Computed values

| Crystal | Symmetry | Functional | Modulus of rigidity (G) [GPa] | Elastic modulus [GPa] |
|---|---|---|---|---|
| Mg6Pd | #63 | PBE | 24 | 61 |